r2SCAN+rVV10 predicts that monoclinic Sn3(SO4)2(SeO4)4 in P21/c (remark: or more) has a m_h* along the heaviest direction of 50 m0. r2SCAN meta-GGA predicts that hexagonal AuMo2N3 (10-11) in P-6m2 has a surface energy σ of 2.0 J/m^2. the free ion's multiplets predicts that cubic Nd3Os4Ge13 in Pm-3n has an effective paramagnetic moment μ_eff of the isolated f-electron ion at room temperature of 3.7 Bohr magnetons. r2SCAN meta-GGA predicts that orthorhombic Nb5Co (041) in Cmmm (spin-paired calculation) has a work function of 3.6 eV.